First-principles data

According to GGA-PBEsol, LaFeSi3 in I4mm (-1.5% uniaxial strain along [110]) has a volume of 16.5 Å³ per atom.

According to GGA-PBEsol, NbRu2Ag in P4/mmm has a volume of 14.8 Å³ per atom.

At the HSE level, PbMg2S3 in P3m1 shows a theoretical smallest direct gap of 2.368 eV.

At the LDA (VWN) level, LuInS3 in Cmc21 (on the lattice of ScInS3) shows a theoretical smallest direct gap of 1.661 eV.